Simulation summary

According to PBEsol, CsScNb2O7 in P4/mmm, #123 (remark: doubtful) has a hole effective mass (harmonic mean over directions) of 1.294 mₑ. At the rev-vdW-DF2 level, Hf2Zr3S7Se3 in P3m1 (+3% biaxial strain in the (0001) plane) (remark: doubtful) shows a hole effective mass (harmonic mean over directions) of 0.815 mₑ. According to PBE, LuSi2TaO8 in I-4, #82 has a hole effective mass (harmonic mean over directions) of 1.536 mₑ. According to LDA, ordered GeS0.5Se0.5 in Pmn2_1, #31 (remark: doubtful) has a hole effective mass (harmonic mean over directions) of 0.486 mₑ. According to AM05, Ba2LaNbO6 in C2/m, #12 (-1.6% biaxial strain in the (010) plane) has a hole effective mass (harmonic mean over directions) of 1.528 mₑ. At the vdW-DF2 level, ordered Sn0.5Si0.5O2 in I4_1md, #109 shows a hole effective mass (harmonic mean over directions) of 1.467 mₑ. According to PBE, NaLaTi2O6 in Amm2 (+2.4% biaxial strain in the (010) plane) (remark: doubtful) has a hole effective mass (harmonic mean over directions) of 1.282 mₑ. At the PBE level, CdHgBe3Se5 in Imm2, #44 (+1.2% uniaxial strain along [100]) shows a hole effective mass (harmonic mean over directions) of 0.286 mₑ, a strain energy Es of 0.766 meV/atom and an axial stress under uniaxial loading (tensile positive) of 0.930 GPa. At the LDA level, SrLaGaO4 in I4mm, #107 (+2% uniaxial strain along [110]) shows a hole effective mass (harmonic mean over directions) of 2.213 mₑ. At the rev-vdW-DF2 level, ordered Sc0.5In0.5N in R-3m, #166 (remark: doubtful) shows a hole effective mass (harmonic mean over directions) of 0.415 mₑ. At the PBE level, a 2D sheet of InSbSeTe2 (on the lattice of BiSbSeTe2) shows a hole effective mass (harmonic mean over directions) of 0.317 mₑ. According to PBEsol, Li8TiO6 in R-3, #148 has a hole effective mass (harmonic mean over directions) of 1.191 mₑ. According to LDA, LaLuAl2O6 in P4/mmm, #123 (remark: doubtful) has a hole effective mass (harmonic mean over directions) of 0.857 mₑ. At the r2SCAN level, a 2D sheet of TiBr2 (-1.2% uniaxial strain along a shortest lattice vector) shows a hole effective mass (harmonic mean over directions) of 2.103 mₑ, a strain energy Es of 1.368 meV/atom and a uniaxial stress (tension positive) of -0.920 N/m. According to r2SCAN, CaLa2Te4 in I-42d, #122 (remark: doubtful) has a hole effective mass (harmonic mean over directions) of 0.449 mₑ. According to r2SCAN+D4, ordered AlSe0.75S0.25 in P3m1, #156 has a hole effective mass (harmonic mean over directions) of 0.577 mₑ.